Calculated properties

When a rearranged form of bare β-Ga2O3(010), after replacing 2.9 O per nm² by S (in-plane supercell area: 1.37 nm2) is calculated with r²SCAN+rVV10, the shift of the vacuum level from the unmodified surface (against the potential deep in the slab) is 0.18 eV.